First-principles data

Within PBEsol, the Cd₂HgTe₃(100) surface (#36) (13.8 Å film) is found to have an EA of 4.15 eV.

the AuLa₂OP₂(110) surface (#12) (8.0 Å film) was studied in PBEsol, where its EA equals 2.70 eV.